First-principles data

## AsCd2PSb2Si2 (C2, monoclinic)
SG4 results
formation energy: 0.04 eV/atom

## Ba3MoO6 (R-3)
HSE06 results
lowest optical phonon at the zone centre (negative if imaginary): 60.88 cm⁻¹

## BeS3Zn2 (Imm2, orthorhombic), under 3 GPa pressure
r²SCAN+D3(BJ)-ATM results
lowest optical phonon at the zone centre (negative if imaginary): 92.14 cm⁻¹
mean electronic relative permittivity: 5.336
long-wavelength refractive index (mean over directions): 2.310

## B2CoNi (Amm2, orthorhombic), under 12 GPa pressure
r2SCAN results
longest distance from Co to its first shell of neighbours: 2.107 Å
change in volume: -3.675 %

## Pb3Te4 (R-3m, rhombohedral)
rVV10 results
volume: 35.8 Å³/atom

## Al3P2As (I-4m2), +1% biaxial strain in the (001) plane
GFN1-xTB (tight binding) results
volume: 21.7 Å³/atom

## Nb6Ti2Zr (Fmmm, orthorhombic)
r2SCAN results
density: 7.479 g/cm³
mean distance to the nearest neighbour: 2.786 Å
lattice constant a: 4.695 Å
lattice constant b: 9.915 Å
lattice constant c: 14.20 Å
mean distance from Ti to its 14 nearest neighbours: 3.077 Å

## CdLi2SSe2SiTe (Cm, monoclinic), +2.4% (001) biaxial strain
HSE06 results
calculated smallest direct gap: 2.510 eV

## BeHgS2 (R3m, rhombohedral)
r2SCAN results
hole mass (harmonic mean over directions): 0.408 m_e
shear modulus (Hill average): 29.14 GPa
Young's modulus (Hill average): 76.81 GPa
Poisson's ratio (Hill average): 0.318
longitudinal speed of sound in a polycrystal: 4.351 km/s

## AgCuZn (P3m1, trigonal)
PBEsol results
elastic constant C13: 88.55 GPa
elastic constant C33: 210.3 GPa
elastic constant C44: 35.80 GPa
Drude plasma energy (mean over directions): 8.646 eV
Drude plasma energy (in the basal plane): 8.399 eV
Drude plasma energy (along c): 9.119 eV

## Na2ScSe4Y (P2/m, monoclinic)
r2SCAN results
lattice constant a: 6.983 Å
lattice constant b: 4.032 Å
lattice constant c: 7.288 Å
density: 4.233 g/cm³
mean distance to the nearest neighbour: 2.827 Å
β of the conventional cell: 108.6 °

## As2BeMgP2Sn2 (P1, triclinic), +3% (001) biaxial strain
HSE06 results
lowest optical phonon at the zone centre (negative if imaginary): 86.53 cm⁻¹

## La2Y2O4TeSe (Amm2)
r²SCAN+D3(BJ) results
mean electronic relative permittivity: 5.935
long-wavelength refractive index (mean over directions): 2.436

## Y2CuSn (P4/mmm)
r2SCAN results
lowest optical phonon at the zone centre (negative if imaginary): 19.96 cm⁻¹

## Zn4S2SeTe (Cm)
r2SCAN results
volume: 22.5 Å³/atom

## Hg4Se2Te3Zn (I-4m2, tetragonal), constrained to the CdHg4Se2Te3 lattice
HISS results
calculated band gap: 0.41 eV

## Ti3CuRh2 (P4/mmm)
HISS results
calculated band gap: 0.00 eV

## Cu2In2S3Te (C2), +3.6% shear strain between [100] and [010]
M05-2X results
calculated band gap: 3.56 eV

## H2PbS (Cm, monoclinic)
r²SCAN+rVV10 results
remark: doubtful: it relaxed to a cell whose proportions differ from the given one's by over 8%; without LO-TO splitting
highest zone-center phonon: 4332 cm-1

## CaO3Pd (Cmcm, orthorhombic)
PBEsol results
elastic Debye temperature: 543.2 K

## IrTa (Cmmm, orthorhombic), constrained to the VIr lattice
r2SCAN results
lowest optical phonon at the zone centre (negative if imaginary): 103.4 cm⁻¹

## Ga2Sb2TeS3Se2 (P1)
GW (G0W0 from r²SCAN) results
calculated smallest direct gap: 2.365 eV

## AgAuGa2Se4 (I-4, tetragonal)
r²SCAN+rVV10 results
remark: doubtful: the gap is so narrow that the bands may be inverted
electron effective mass: 0.04 m_e

## FNaO4SZn (C2/c, monoclinic)
HSE06 results
calculated smallest direct gap: 6.598 eV

## SnSTe (P63mc)
rVV10 results
lattice constant a: 3.997 Å
lattice constant c: 12.03 Å
density: 5.553 g/cm³
mean distance to the nearest neighbour: 2.812 Å

## GaMg2N4P (Pmn21, orthorhombic), +0.8% (001) biaxial strain
AK13 results
mean electronic relative permittivity: 4.105
long-wavelength refractive index (mean over directions): 2.026

## SiV (P213, cubic)
LDA results
calculated band gap: 0.00 eV

## CaInAlCl4F2 (C2)
HSE06 results
remark: doubtful
electron effective mass: 0.67 m_e

## CuPd2 (I4/mmm, tetragonal)
r2SCAN results
density of states within about 0.2 eV of the Fermi level: 1.122 states/eV per atom
mean Fermi velocity: 3.257 10⁵ m/s
shear modulus (Hill average): 55.86 GPa
Young's modulus (Hill average): 151.7 GPa
elastic constant C11: 268.2 GPa
elastic constant C12: 113.1 GPa

## Ba6HfO8 (Fm-3m, cubic)
PBEsol results
remark: without LO-TO splitting
highest zone-center phonon: 552 cm-1

## CrB-type GeY (Cmcm, orthorhombic), uniaxially strained by -2.4% along [100]
MS-B86bl results
density of states within about 0.2 eV of the Fermi level: 0.519 states/eV per atom
mean Fermi velocity: 4.519 10⁵ m/s
uniaxial stress, positive in tension: -2.696 GPa

## L12 MnPt3, +2% (111) biaxial strain
PBEsol+SOC results
magnetic moment: 1.05 μB/atom
expt.: unstrained MnPt3 (Cu3Au type, Pm-3m): saturation moment per atom 1.01 μB (0 K, ordered state)